Calculated properties

Crystal	Symmetry	Case	Theory	Result
4H-CSi	-	hydrogen–vacancy complex (H_i–V_Si), 4H phase, -1 charge state, spin-1 state, on the Si h site, near-C_3v geometry	PBEsol on HSE06 geometries	spin population summed over all C atoms 1.81 electrons; spin population summed over all H atoms 0.04 electrons; spin population summed over all Si atoms 0.15 electrons
low quartz (O2Si)	-	oxygen–carbon complex (O_i–C_Si), charge state +1, total spin 1/2, approximate point group C1	r2SCAN on HSE06 geometries	spin population summed over all C atoms 0.00 electrons; spin population summed over all O atoms 1.00 electrons; spin population summed over all Si atoms 0.00 electrons
diamond cubic Si	-	carbon–platinum complex (C_i–Pt_Si), Q = +1, S = 1/2, point group ~Cs	r2SCAN on HSE06 geometries	spin population summed over all C atoms 0.55 electrons; spin population summed over all Pt atoms 0.01 electrons; spin population summed over all Si atoms 0.44 electrons
cubic C	Fd-3m	vacancy–oxygen complex (V_C–O_C), -2 charge state, spin-1, near-Cs symmetry	PBEsol on HSE06 geometries	spin population summed over all C atoms 1.98 electrons; spin population summed over all O atoms 0.02 electrons